crystal & system & theory & remark & log10 of the net rate per site in s⁻¹ at 150 °C, ignoring competing reactions & log10 of the net rate per site in s⁻¹ at 250 °C, ignoring competing reactions & log10 of the net rate per site in s⁻¹ at 350 °C, ignoring competing reactions & log10 of the net rate per site in s⁻¹ at 450 °C, ignoring competing reactions \\
\hline
a-SiO$_{2}$ in the dried state (surface concentration of free OH: 1.4/nm²) with Si sites that are strained and exposed & reaction SiCl4 → SiCl3* + Cl* (opening one of the surface's Si-O bonds), surface cell area 1.45 nm², p = 10 Pa & transition-state theory on optB88-vdW//r2SCAN+rVV10 & r2SCAN+rVV10 missed its lab check on sticking probabilities; one patch of a glass that a learned potential made; the product can fall back, so it assumes a further step that takes 1 s; the slab has a lower form & -1.4 & -1.2 & -1.8 & -3.2 \\